First-principles data

otherwise bare Si(001)-(2×1), reaction SnH2* → SnH* + H* (decomposition of an adsorbed fragment; the group's H moves to a surface Si atom that is bonded to its site) bridging neighbouring atoms of two dimers in one row (Si and Si), 2.36 nm² cell by r2SCAN+rVV10 (remark: this method missed its lab check on barriers; a state with two lone dangling bonds may have a lower, spin-polarized form) => E_act 0.58 eV, reverse barrier height Eb,rev 1.10 eV
low-cristobalite SiO2(101) with 4.9 single silanol groups per square nanometre, reaction O-Zr(C5H5)(NMe2)2* + H2O → O-Zr(C5H5)(NMe2)(OH)* + HNMe2 (co-reactant's ligand exchange; following O-H* + ZrCp(NMe2)3 → O-Zr(C5H5)(NMe2)2* + HNMe2; the grafted Zr is bonded to one O of the surface), 1.63 nm² cell by rev-vdW-DF2//r2SCAN+rVV10 (remark: r2SCAN+rVV10 missed its lab check on barriers; a barrierless path may exist) => Ea (relative to the adsorbed state) 0.32 eV, transition-state energy relative to the separated reactants -0.33 eV, energy barrier of the reverse surface reaction, from adsorbed products 0.51 eV, overall reaction barrier, maximum energy rise from any state to a subsequent state, including product desorption 0.32 eV